Computed values

Calculations on Ga6PNAs3Sb [Cm] with r2SCAN (remark: doubtful: it includes the strain energy of another functional's geometry) yield an enthalpy of mixing ΔH_mix from the Cm end members Ga6P2As3Sb and Ga6N2As3Sb of -7.067 meV atom⁻¹.